## bare Mo(110) surface, MoO2Cl2 adsorbed on a full inhibitor layer of thiophene (bound by thiophene → C4H4S*; 2.6 per nm²), less one molecule per cell,, 1.54 nm² of surface per supercell
rev-vdW-DF2//r²SCAN+rVV10 results
remark: not checked against measurements
molecular adsorption energy (negative if bound): -4.91 eV

## gaseous SiH3, name: silyl radical
ωB97X-D3(BJ) results
vibrational wavenumber in the harmonic approximation (mode 1 out of 6, lowest first): 789 cm-1
vibrational wavenumber in the harmonic approximation (mode 2 out of 6, lowest first): 944 cm-1
vibrational wavenumber in the harmonic approximation (mode 3 out of 6, lowest first): 945 cm-1
vibrational wavenumber in the harmonic approximation (mode 4 out of 6, lowest first): 2228 cm-1
vibrational wavenumber in the harmonic approximation (mode 5 out of 6, lowest first): 2258 cm-1
vibrational wavenumber in the harmonic approximation (mode 6 out of 6, lowest first): 2258 cm-1

## elementary step CH$_2$CHC(CCH)CHC* + * → CHCHC(CCH)CHC* + H* on Ru(10$\bar{1}$5)
optB88-vdW//rev-vdW-DF2 results
remark: the same calculation in rev-vdW-DF2 missed its lab check
reaction barrier measured from the adsorbed reactant: 0.60 eV

## bare C54-TiSi2(001), tricarbonyl(1,3-cyclohexadiene)ruthenium adsorbed, 1.57 nm² cell, gas at 10 Pa
transition-state theory on optB88-vdW//r²SCAN+rVV10 results
remark: not checked against measurements; includes a rearrangement of the surface; the adsorbed molecule has a nearly broken bond; the slab has a lower form
log10 of the equilibrium fractional coverage by the intact molecule at 250 °C, ignoring reactions: 0.0